First-principles data

We ran PBEsol on KTlCl₄ (I4₁/a, No. 88) and found that its mean electronic relative permittivity is 3.118 and its long-wavelength refractive index (mean over directions) is 1.766.
We ran PBEsol on Na₂BeGeS₄ (I4̄, No. 82) and found that its volume is 20 Å³/atom.
When Sc₆Zn₂CO (Fm3̄m, No. 225) is calculated with HSEsol (remark: doubtful: the cell and its end members may not have kept one structure), the energy of mixing from Sc3ZnO and Sc3ZnC in the Pm-3m structure is -56.70 meV/atom.
When BaZn₂Bi₂ (Fmmm, No. 69) is calculated with r²SCAN, the volume is 28 Å³/atom.
When Hg₃Zn₂Se₅ (R3m, No. 160) is calculated with HSE06, the theoretical smallest direct gap is 0.414 eV.
When Al3Ge (Pm-3m) is calculated with HSE12 (remark: doubtful), the mean Fermi velocity is 12.81 10⁵ m/s.
When Pd₂Cd₃ (P3̄m1, No. 164) is calculated with optB88-vdW, the lowest optical phonon at the zone centre (negative if imaginary) is 83.34 cm⁻¹.
When MgHg2S3 (Immm) is calculated with PBEsol, the bulk modulus is 79 GPa.
We ran MS-PBEl on Ba3Rh6Zn2Cd (C2/m) (remark: doubtful: it includes the strain energy of another functional's geometry) and found that its formation energy is -0.2 eV/atom.
When TaMoPt4 (Pmmm) is calculated with HSE06, the formation energy is -0.7 eV/atom.
When Mg₃ZnO₄ (C2/m, No. 12) (+1.5% biaxial strain in the (100) plane, other dimensions held) is calculated with OFR2, the theoretical smallest direct gap is 3.638 eV.
We ran HISS+SOC on InGa3AsSb3 (Cm) and found that its density of states within about 0.2 eV of the Fermi level is 0.340 states/eV per atom.